DFT results

We ran rev-vdW-DF2 on the reaction Mo((CH3)3CN)2(N(CH3)2)* → Mo((CH3)3CN)2* + N(CH3)2* on Mo/N-terminated β-Mo2N(001) (remark: this method missed its lab check; the program warned about an electronic state) and found that its activation barrier from the adsorbed reactant is 0.70 eV.